DFT results

| crystal | space group | case | functional | remark | E(+/0) - E_VBM [eV] | donor ionization energy (+/0) [eV] |
|---|---|---|---|---|---|---|
| AgCuZnSiTe4 | I-4 | magnesium replacing copper | HSE06 hybrid DFT | further charges may be stable | 0.97 | 0.01 |